Within SevenNet-0 (machine-learned potential), Mg3ZnSO3 (Amm2) (remark: doubtful: the cell and its end members may not have kept one structure) is found to have an enthalpy of mixing ΔH_mix from the Cmmm end members Mg3ZnO4 and Mg3ZnS4 of 198.0 meV per atom.